Within PBEsol, Al₂GeTe (I4̄2d) (carriers: holes, per-atom: 0.1) is found to have a superconducting transition temperature at a doping of 0.1 holes per atom of 2.6 K, an anisotropic Tc at a doping of 0.1 holes per atom of 2.6 K, a λep (hole-doped, 0.1 h⁺/atom) of 0.62 and an electron-phonon-coupling-weighted log-average phonon energy at a hole concentration of 0.1 per atom of 11.1 meV.